First-principles data

r2SCAN+rVV10 gives C11H14O3S2 in P21 a CBM effective mass of 10.00 mₑ.
r2SCAN+U gives MnCr3O8 in Cmc21 an electron effective mass along b of 6.0 mₑ, an effective mass of electrons along the crystallographic a axis of 6.7 mₑ and an effective electron mass in the c direction of 8.6 mₑ.
HSE06 gives FrGa(SO4)2 in P-3 a theoretical band gap of 6.85 eV.
r2SCAN+rVV10 predicts that NH4Al(CO3)(OH)2 in Pnma has an avg. Bader charge (N) of -1.23 e, an avg. Bader charge (H) of 0.55 e, an avg. Bader charge (Al) of 2.60 e, an avg. Bader charge (C) of 2.37 e and an avg. Bader charge (O) of -1.41 e.
r2SCAN gives STAS (Sr3Al3TaSi2O14) an avg. Bader charge (Sr) of 1.68 e, an avg. Bader charge (Al) of 2.57 e, an avg. Bader charge (Ta) of 3.07 e, an avg. Bader charge (Si) of 3.31 e and an avg. Bader charge (O) of -1.60 e.
r2SCAN gives Sc5Rh6In in Cmmm a reflectivity at 450 nm of 31 %, a reflectivity at 550 nm of 45 %, a reflectivity at 633 nm of 54 % and a reflectivity at 650 nm of 56 %.
r2SCAN predicts that Mn2P2S7 in C2 has a mean Bader basin volume V_Bader of Mn of 14.0 Å³, a mean Bader basin volume V_Bader of P of 10.3 Å³ and a mean Bader basin volume V_Bader of S of 28.8 Å³.
r2SCAN predicts that Zr4SnC2Te in P-6m2 has a minimum zirconium–carbon bond distance d_min of 2.34 angstrom, a minimum zirconium–tellurium bond distance d_min of 2.95 angstrom and a minimum zirconium–tin bond distance d_min of 3.12 angstrom.
r2SCAN gives Er3Rh3Ga8 in Immm an average interband contribution to Im(ε) in the 800–2500 nm range of 35.
r2SCAN shifted to the HSE06 gap gives K4NaPu3O12 in Im-3m a static index of refraction (electronic only) of 2.09, an ε_inf of 4.36, a refractive index at 589 nm of 2.22, a photon energy hν at the 1 per micron onset of direct absorption of 2.63 eV, a theoretical absorption edge offset above Eg of 0.32 eV and a photon energy hν at the 10 per micron onset of direct absorption of 3.03 eV.
r2SCAN+rVV10 predicts that C11H15N3O7 in P-1 has a CBM effective mass of 10.00 mₑ.
r2SCAN gives La6CoGa2 in P-62m a real part ε1 of the complex permittivity for 633 nm light of -9.2 and an Im(ε) at 633 nm of 26.